First-principles data

With r2SCAN+rVV10, we obtain for BiK2ScSe4 in P2/m an electron DOS effective mass of 1.8 m₀, a conduction band effective density of states N_c at 300 K of 6e+19 per cm³, an energy separation between the two lowest conduction bands of 0.09 eV, a m_h of 0.91 m₀, a DOS effective mass m*_DOS (holes) of 1.3 m₀ and an effective valence band density of states (300 K) of 3.6e+19 per cm³. Calculations on Al4Ir4Sr3 in I-43m with r²SCAN yield a Sr-site V_zz of -11.2 ×10²¹ V/m², a quadrupole asymmetry parameter for strontium of 0.00, a Sr NQCC (absolute value) of 82.9 MHz, a highest ν_NQR(Sr) of 13.8 MHz, an Al-site V_zz of -3.95 ×10²¹ V/m² and a quadrupole asymmetry parameter for aluminum of 0.00.